Anti-site disordering in Sc2Al (space group P6_3/mmc, hexagonal) (LRO parameter 0.76, ordered = 1, random = 0) was studied in PBEsol, where its Fermi-level DOS per atom equals 1.1 states/(eV atom) and its ΔE per atom with respect to the ideal crystal equals 0.073 eV atom⁻¹. Within r2SCAN on PBEsol geometries, a-Ru54W36C10 (melt-quench model) (remark: a learned potential made the glass) is found to have a g(E_F) of 0.72 states/(eV atom). An unsupported 0.8-nm-thick nanosheet with (10-10) faces, made of Pd2Al3 (space group P-3m1, trigonal) (7 atomic layers, symmetric Al termination) was studied in RPBE on rescaled r2SCAN geometries, where its Fermi-level DOS per atom equals 0.266 states/(eV atom). Within RPBE on rescaled r2SCAN geometries, an unsupported 1.12-nm-thick nanosheet with (111) faces, made of ruthenium monoaluminide (space group Pm-3m, cubic) (thickness 13 atomic layers, two Al-terminated surfaces, plus an ordered top-side O adlayer, areal density 6.5 at./nm²) is found to have a Fermi-level DOS normalized per conductor atom of 0.942 states/(eV atom).